{"compound": "Rb2KRhCl6", "space_group": "P-3m1, no. 164", "system": "(11-20) surface plane, 10.5 Å slab", "method": "r²SCAN", "E_vac − E_CBM [eV]": 4.2}
{"compound": "CsAgS3", "space_group": "C2/c, no. 15", "method": "PBEsol", "vt (polycrystal) [km s⁻¹]": 1.320, "Debye temperature from elastic constants [K]": 146.8}
{"compound": "CuSnSbSe3", "space_group": "P21/m", "system": "(010) surface, 10.0 Å film", "method": "HSE06", "E_vac − E_CBM [eV]": 4.3}
{"compound": "YbRu2Si2", "space_group": "I4/mmm, no. 139", "system": "(100) surface plane, 8.3 Å slab", "method": "PBEsol", "theoretical band gap Eg [eV]": 0.0}
{"compound": "ScTeS", "space_group": "Cmcm, no. 63", "system": "Cl_Te defect, 1/12 substitution", "method": "TM", "remark": "doubtful: it includes the strain energy of another functional's geometry", "substitutional energy [eV]": -1.4}
{"compound": "Sc8AgGa2", "space_group": "C2/m, no. 12", "system": "(110) surface plane, 4.4 Å slab", "method": "PBEsol", "N(E) within ~0.2 eV of EF [states/eV per atom]": 1.550}
{"compound": "Ca2SnTe3", "space_group": "Immm, no. 71", "method": "LDA", "CBM effective mass [m0]": 0.13}
{"compound": "Nb2NiAs", "space_group": "P21/m, no. 11", "method": "SevenNet-0 (machine-learned potential)", "lowest zone-center optical phonon frequency (negative if imaginary) [1/cm]": 89.81}